We ran r²SCAN on Mn2SnBi (P-6m2) and found that its magnetization M is 1.79 μB/atom.

When NaCu4S4 (P-3m1) is calculated with GGA-PBEsol, the magnetization M is 0.00 μB/atom.

When ZnNi3GaRuO8 (R3m) is calculated with r2SCAN+U, the magnetization M is 0.21 μB/atom.

When Mg2SiSe4 (Pmn2_1) is calculated with HSEsol, the magnetization M is 0.00 μB/atom.

We ran r2SCAN0 on KZnP3O9 (P-6c2) and found that its magnetization M is 0.00 μB/atom.

We ran HSE on LiAlSiO4 (I-4) and found that its magnetization M is 0.00 μB/atom.

We ran r2SCAN+rVV10 on CsAlI4 (Pnma) and found that its magnetization M is 0.00 μB/atom.

When RbLuHf2O6 (P-3m1) is calculated with HSE, the magnetization M is 0.00 μB/atom.

When BaRh2Ga (Pmmn) is calculated with r2SCAN+rVV10, the magnetization M is 0.00 μB/atom.

When NiTiWO6 (P312) is calculated with r2SCAN+U, the magnetization M is 0.00 μB/atom.

We ran r2SCAN+rVV10 on SnGeTe2 (Pm) and found that its magnetization M is 0.00 μB/atom.

We ran r2SCANh on wurtzite MgSe (P63mc) and found that its magnetization M is 0.00 μB/atom.